Calculated properties

r²SCAN run on sapphire (aluminum(III) oxide) finished: distance between the nearest aluminum and oxygen atoms = 1.86 angstrom
r²SCAN run on Ca2IrO4 [Cmmm] finished: distance between the nearest iridium and oxygen atoms = 2.04 angstrom, distance between the nearest calcium and oxygen atoms = 2.32 angstrom
r²SCAN run on rock-salt MnN [Fm-3m] finished: distance between the nearest manganese and nitrogen atoms = 2.09 angstrom
r²SCAN run on α-Ga4GeO8 finished: distance between the nearest gallium and oxygen atoms = 1.82 angstrom, distance between the nearest germanium and oxygen atoms = 1.84 angstrom
r2SCAN+U run on BaNiO2 [Cmcm] finished: distance between the nearest nickel and oxygen atoms = 1.88 angstrom, distance between the nearest barium and oxygen atoms = 2.70 angstrom
r²SCAN run on CrO4Sc [I41/amd] finished: distance between the nearest chromium and oxygen atoms = 1.69 angstrom, distance between the nearest scandium and oxygen atoms = 2.14 angstrom
r²SCAN run on BCa2Ir2 [Immm] finished: distance between the nearest iridium and boron atoms = 2.12 angstrom, distance between the nearest calcium and iridium atoms = 2.97 angstrom
r²SCAN run on Aurivillius-phase BBN finished: distance between the nearest niobium and oxygen atoms = 1.86 angstrom, distance between the nearest bismuth and oxygen atoms = 2.31 angstrom, distance between the nearest barium and oxygen atoms = 2.79 angstrom